DFT-r2SCAN gives orthorhombic ZrAuLi2 intermetallic (Pmm2) an electron-phonon resistivity at 300 K of 54.2 μΩ cm.

DFT-PBEsol predicts that tetragonal ordered Zr0.2Ti0.8C (I4/m) has an electron-phonon resistivity at 300 K of 16.2 μΩ cm.

DFT-r2SCAN gives B11 TiAg (P4/nmm) an electron-phonon resistivity at 300 K of 10.4 μΩ cm.

DFT-r2SCAN predicts that cubic TaMoW2 intermetallic (Fm-3m) has an electron-phonon resistivity at 300 K of 5.2 μΩ cm.

DFT-PBEsol predicts that tetragonal HfTiAuCu intermetallic (P4mm) has an electron-phonon resistivity at 300 K of 17.1 μΩ cm.

DFT-PBEsol predicts that orthorhombic V5Ir intermetallic (Cmmm) has an electron-phonon resistivity at 300 K of 12.9 μΩ cm.

DFT-PBEsol predicts that rhombohedral LaNi2In intermetallic (R-3m) has an electron-phonon resistivity at 300 K of 25.4 μΩ cm.

DFT-PBEsol gives rhombohedral Ti2CSb (R-3m) an electron-phonon resistivity at 300 K of 26.2 μΩ cm.

DFT-PBEsol gives hexagonal Ti2HfC (titanium hafnium carbide) (P6_3/mmc) an electron-phonon resistivity at 300 K of 40.9 μΩ cm.

DFT-PBEsol gives cubic WRh7 intermetallic (Fm-3m) an electron-phonon resistivity at 300 K of 7.9 μΩ cm.

DFT-r2SCAN predicts that tetragonal ZrMo2N (zirconium molybdenum nitride) (P4/nmm) has an electron-phonon resistivity at 300 K of 24.5 μΩ cm.

DFT-r2SCAN gives tetragonal Ni5SnSb (nickel tin antimonide) (P4/mmm) (in the unit cell of Pt5SnSb) an electron-phonon resistivity at 300 K of 43.1 μΩ cm.

DFT-PBEsol predicts that monoclinic La4SiSeS2 (P2/m) has an electron-phonon resistivity at 300 K of 26.9 μΩ cm.

DFT-r2SCAN gives hexagonal LaAgSb (lanthanum silver antimonide) (P6_3/mmc) an electron-phonon resistivity at 300 K of 131.6 μΩ cm.

DFT-PBEsol predicts that trigonal TaHfMo4 intermetallic (P-3m1) has an electron-phonon resistivity at 300 K of 8.7 μΩ cm.

DFT-r2SCAN gives tetragonal NiRh2Zn3 intermetallic (P4/mmm) (in the unit cell of NiAu2Zn3) an electron-phonon resistivity at 300 K of 10.0 μΩ cm.